Computed values

compound  system  method  remark  mean ICOHP per Br-Al bond, added Br with 1 Al neighbors [eV]  avg. Br-Al bond order from ICOBI, added Br on 1 Al
(10-10) surface of AlN, capped with one OH per top-layer Al and one H per top-layer N, in which 4.3 OH per nm² have been replaced by Br  0.93 nm² cell  r2SCAN+rVV10  from a provisional projection; the starting surface has a lower form  -6.59  0.86